With HSE06, we obtain for ZrPtS$_{4}$ (P2/m) ((100)-plane biaxial strain: +1.6%, cell clamped out of plane) a theoretical band gap of 1.27 eV.

Calculations on a nanosheet of LaLuGeI$_{2}$ with HSE03 yield a theoretical band gap of 0.53 eV.

With PBE, we obtain for α-Ga2O3 (R-3c) a theoretical band gap of 2.76 eV. Experimentally, Ga2O3 (R-3c) has a band gap of 5.1 eV (α, corundum).

Calculations on GeBiInTe$_{4}$ (I$\bar{4}$m2) with revTPSS yield a theoretical band gap of 0.00 eV.

Calculations on SnPtS$_{2}$Se$_{2}$ (P$\bar{3}$m1) with LAK yield a theoretical band gap of 0.74 eV.

With HSE06@PBE, we obtain for cubic lanthanum aluminum oxide (Pm$\bar{3}$m) (+0.8% equibiaxial strain in (001)) a theoretical band gap of 5.02 eV. In the lab, unstrained LaAlO3 (perovskite) shows a band gap of 5.6 eV (d-state bandgap).

With PBE, we obtain for ordered Sn$_{0.5}$Si$_{0.5}$O$_{2}$ (P2$_{1}$) (cell parameters taken from GeSiO$_{4}$) a theoretical band gap of 2.98 eV.

Calculations on Ag$_{2}$In (Cm) with PBEsol yield a theoretical band gap of 0.00 eV.